Computed values

Tetrakis(dimethylamido)hafnium adsorbed on a full inhibitor layer of (dimethylamino)trimethylsilane (bound by SiMe3(NMe2) → SiC3H9* + C2H6N*; 1.3 per nm²), less one molecule per cell, on bare C54-TiSi2(001) (1.57 nm² cell) was studied in r²SCAN+rVV10 (remark: the slab has a lower form), where its height of the precursor Hf atom above the topmost heavy atom of the undisturbed layer equals -0.8 Å.
(cyclopentadienyl)tris(dimethylamido)hafnium adsorbed on a full inhibitor layer of octylphosphonic acid (bound by OctPO3H2 → PC8H18O3* + ½ H2; 5.4 per nm²) on bare W(110) (1.48 nm² cell) was studied in r²SCAN+rVV10, where its height of the precursor Hf atom above the topmost heavy atom of the undisturbed layer equals 2.8 Å.